Calculated properties

In the lab, AlPO4 (phase not stated) shows an optical gap of 8.1 eV. aluminum phosphate (Cmcm, no. 63) was studied in HSE06, where its computed E<sub>gap</sub> equals 7.28 eV. Within r2SCAN+rVV10, Tl<sub>9</sub>Te<sub>7</sub> (C2/m, no. 12) is found to have a computed E<sub>gap</sub> of 0.00 eV. Within r2SCAN, Zr<sub>2</sub>ScC (P6<sub>3</sub>/mmc, no. 194) is found to have a computed E<sub>gap</sub> of 0.00 eV. Within HSE06, TiThCl<sub>8</sub> (C2, no. 5) is found to have a computed E<sub>gap</sub> of 3.55 eV.